Os-Ga compound OsGa$_3$ [P4$_2$/mnm], self-trapped hole polaron / DFT (r2SCAN) (remark: no self-trapped carrier was found) / polaron self-trapping energy: 0.00 eV
aluminum tungsten oxide Al$_2$WO$_6$ [P4$_2$/mnm], (001) surface, terminated by AlO$_2$ over WO$_2$, from the bulk band edges / DFT (r2SCAN) / VBM depth below vacuum: 5.63 eV
W2O2(PO4)(P2O7) [P-1], (01-1) surface, ending in O over O (out of 3 O), WOP, O, 2 O (out of 3 O) and O / r2SCAN+U / μ$_{loc}$ (topmost W atoms): 0.32 μB
iridium germanide Ir$_4$Ge$_5$ [P-4c2], (001) surface, terminated by a half layer of IrGe$_2$ over Ir / DFT (r2SCAN) / work function φ: 4.80 eV
ordered ZnSn$_{0.5}$Ge$_{0.5}$P$_2$ [I-4], (101) surface, terminated by P over Zn, P and Ge, from the bulk band edges / hybrid DFT (HSE06) / EA: 3.52 eV
Ge$_3$(PO$_4$)F$_3$ [P1], (1-11) surface, terminated by F (out of OF) over O, from the bulk band edges / DFT (r2SCAN) / VBM depth below vacuum: 7.53 eV
α-Al2O3 [R-3c], F on O's site next to Ti on Al's site / DFT (r2SCAN) / metastable E(−/0) - E$_{VBM}$: 6.83 eV / metastable E(2−/−) - E$_{VBM}$: 6.57 eV
orthorhombic lanthanum indate [Pnma] / DFT (r2SCAN) / calculated bandgap: 3.50 eV
Sr4Ta2O9 [P63/m], interstitial O, in the growth that favours it most / r2SCAN with HSE06 band edges (remark: further charges may be stable) / formation energy in the 0 charge state with the Fermi level at the valence band maximum: 1.42 eV / formation energy in the -1 charge state with the Fermi level at the valence band maximum: 3.86 eV / formation energy in the -2 charge state with the Fermi level at the valence band maximum: 6.45 eV
calcium nickel boride CaNi$_{12}$B$_6$ [R-3m], (11-20) surface, terminated by 3 Ni over 2 Ni / DFT (r2SCAN) / work function φ: 4.81 eV
CaPt$_{0.75}$Ir$_{0.25}$O$_3$ [Cmcm], configurationally random alloy / DFT (r2SCAN) / average sphere-integrated spin moment magnitude per Ir atom: 0.41 μB
cadmium telluride (CdTe), (H$_{\mathrm{i}}$–In$_{\mathrm{Cd}}$) defect complex / hybrid DFT (HSE06) / pair binding energy for p-type limit, E$_F$ = E$_v$ (positive means attraction): -0.38 eV / pair binding energy for E$_F$ = E$_v$ + E$_g$/2 (positive means attraction): -0.38 eV / pair binding energy for n-type limit, E$_F$ = E$_c$ (positive means attraction): 0.78 eV / pair binding energy for neutral defects (positive means attraction): 1.13 eV
zinc selenide (ZnSe), In$_{\mathrm{Zn}}$ center, at the chemical potential limit most favorable to the defect / r2SCAN with HSE06 band edges / E$_{form}$ (E$_F$ at midgap): 0.10 eV
cadmium beryllium telluride Cd$_3$BeTe$_4$ [P-43m], self-trapped hole polaron / r2SCAN+rVV10 (remark: no self-trapped carrier was found) / polaron self-trapping energy: 0.00 eV
spinel Sn3N4 [Fd-3m], Nd on Sn's site, site 8a at 0.12 0.12 0.12, in equilibrium with the phases into which the crystal would decompose / r2SCAN with HSE06 band edges / E$_{form}$ (E$_F$ at midgap): 1.75 eV
4H-SiC [P63mc], interstitial C next to interstitial N / hybrid DFT (HSE06) (remark: N_i can rearrange into a lower defect) / pair binding energy for C$_{\mathrm{i}}$[+] + N$_{\mathrm{i}}$[0] -> (C$_{\mathrm{i}}$-N$_{\mathrm{i}}$)[+] (positive means attraction): 4.54 eV / pair binding energy for C$_{\mathrm{i}}$[0] + N$_{\mathrm{i}}$[−] -> (C$_{\mathrm{i}}$-N$_{\mathrm{i}}$)[−] (positive means attraction): 2.85 eV
hexagonal magnesium boron nitride, neutral V$_{\mathrm{B}}$ center, B-rich limit / DFT (r2SCAN) / E$_f$: 5.91 eV
FeCoP [Pnma], (210) surface, ending in P over Fe / DFT (r2SCAN) / azimuthally averaged tensile surface stress: 2.4 N/m
magnesium aluminate (MgAl$_2$O$_4$) [Cmcm], (001) surface, terminated by O over Al, from the bulk band edges / hybrid DFT (HSE06) / VBM depth below vacuum: 8.26 eV
BeCdGe$_2$P$_4$ [I-4], (001) surface, terminated by a half layer of CdGe over 2 P, from the bulk band edges / hybrid DFT (HSE06) / VBM depth below vacuum: 4.72 eV
Sc4Cu3Ag [P4/mmm], (101) surface, ending in Cu over Cu and, on the other side, ending in Sc over Sc / DFT (r2SCAN) / mean specific surface energy: 1.67 J/m² / azimuthally averaged mean surface stress (tensile > 0): 0.8 N/m
orthorhombic lanthanum lutetium oxide, Zr$_{\mathrm{Lu}}$ center, at the chemical potential limit most favorable to the defect / r2SCAN with HSE06 band edges (remark: further charges may be stable) / formation energy in the +1 charge state with the Fermi level at the valence band maximum: -4.33 eV / formation energy in the 0 charge state with the Fermi level at the valence band maximum: 0.78 eV / formation energy in the -1 charge state with the Fermi level at the valence band maximum: 6.16 eV / formation energy in the -2 charge state with the Fermi level at the valence band maximum: 11.52 eV / formation energy in the -3 charge state with the Fermi level at the valence band maximum: 17.08 eV
CsSi(P$_2$O$_7$)F [P2$_1$], V$_{\mathrm{F}}$ center / DD-RSH-CAM / E(0/+) - E$_{VBM}$: 7.32 eV / E$_{CBM}$ - E(0/+): 3.06 eV / E(−/0) - E$_{VBM}$: 7.99 eV / E$_{CBM}$ - E(−/0): 2.40 eV
silver cadmium aluminum selenide AgCd$_2$AlSe$_4$ [I-42m], neutral V$_{\mathrm{Cd}}$ center, Cd-rich limit / r2SCAN+rVV10 / E$_f$: 3.30 eV